Simulation summary

## Fm-3m NiSi2(111) on Fm-3m HgF2(111)
r²SCAN+rVV10 with HSE06 band edges results
remark: this method failed a lab check: a barrier's change between two metals on one substrate
n-SBH: -0.37 eV
p-SBH: 2.86 eV